DFT results

amorphous InGaZnO4 with a low mass density of 5.53 g cm⁻³, O atom (bonded to 3 In and 1 Zn; 3.91 Å from the defect) at an O vacancy (charge +2; the missing O was bonded to 2 In and 1 Ga; nearest metals In at 2.1 Å, In at 2.5 Å, Ga at 2.6 Å, Ga at 3.2 Å and Zn at 3.6 Å) by HSE06 on r2SCAN geometries (remark: such values missed their lab check; a learned potential made the glass; includes a lasting rearrangement of the glass) → nuclear quadrupole coupling constant C_Q of ¹⁷O 2.39 MHz
amorphous SiO2 with 4.1 OH per nm², reaction O-H* + Zr(NMe2)4 → O-Zr(NMe2)3* + HNMe2 (Zr(NMe2)4 = tetrakis(dimethylamido)zirconium) at a full inhibitor layer of acetic acid (bound by AcOH + OH* → C2H3O2* + H2O; 3.4 per nm²), less one molecule per cell,, 1.45 nm² cell, gas at 10 Pa by transition-state theory on ωB97M-V//r2SCAN+rVV10 (remark: not checked against measurements; one patch of a glass that a learned potential made; the slab has a lower form; with estimated vibrations) → −k_B d ln k_des/d(1/T) of the gaseous product at 250 °C 0.89 eV, log10 k_des (k_des in s⁻¹) for the gaseous product at 250 °C 8.8
Ru(0001) slab with an ordered (2×2) overlayer of O adatoms in threefold hcp positions (¼ monolayer), Hf atom (bonded to 4 O, and to O and Ru of the surface) of intact adsorbed Hf(OMe)4, adsorbed at a surface density of 0.99 × 10¹⁴ per cm² by r2SCAN ΔSCF on r2SCAN+rVV10 geometries (remark: its lab check passed, but had no case like this; its calibration, in a metal, may not carry over; less sure for a transition metal in a compound) → Hf 4f7/2 core-level binding energy relative to E_F (calibrated against one experimental peak) 15.50 eV